Computed values

argutite (germanium dioxide), nickel substitutional on germanium (Ni_Ge)
functional: DD-RSH-CAM
remark: this method missed its lab check
q_max (stable charge states): 2 e
lowest stable defect charge state: -2 e

Al7N8Sc [Cm, No. 8], manganese substitutional on scandium (Mn_Sc), an ordered alloy
functional: r2SCAN with HSE06 band edges
remark: a further charge may be stable; this method missed its lab check
q_max (stable charge states): 2 e
lowest stable defect charge state: -1 e

Al4Sb3As [P-43m], Au on Al's site, an ordered alloy
functional: HSE
q_max (stable charge states): 0.00 e
lowest stable defect charge state: -2 e

Al8As7Sb [F-43m, No. 216], nickel substitutional on aluminum (Ni_Al), an ordered alloy, on the 16e site with 3 As + 1 Sb neighbours at a mean 2.49 Å
functional: HSE
remark: this method missed its lab check
q_max (stable charge states): 0.00 e
lowest stable defect charge state: -1 e

rock-salt PbSe [Fm-3m], interstitial Ru
functional: r2SCAN+rVV10 with HSE06 band edges
remark: a lower state may be missing; a charge may not be stable; this method missed its lab check
q_max (stable charge states): 3 e

magnesium aluminate spinel [Fd-3m, No. 227], silver substitutional on magnesium (Ag_Mg)
functional: DD-RSH-CAM
remark: a further charge may be stable; this method missed its lab check
q_max (stable charge states): 2 e
lowest stable defect charge state: -1 e

fluorite CeO2, Mn on Ce's site
functional: HSE
remark: a charge may not be stable; this method missed its lab check
q_max (stable charge states): 3 e

ferroelectric lithium niobate, copper substitutional on niobium (Cu_Nb)
functional: DD-RSH-CAM
remark: a further charge may be stable; the carriers may be the host's own; a charge may not be stable; this method missed its lab check
q_max (stable charge states): 4 e